Computed values

With GGA-PBE, we obtain for LiOsCa2O6 (Fm-3m) (at 6 GPa) an electronic DOS in a window of about ±0.2 eV centered on the Fermi energy of 0.401 states/eV per atom.